Simulation summary

With DFT-PBE, we obtain for ordered Sn$_{0.5}$Si$_{0.5}$O$_{2}$ (010) (Cmmm, no. 65) (slab thickness = 9.7 Å) an ionization energy of 6.93 eV.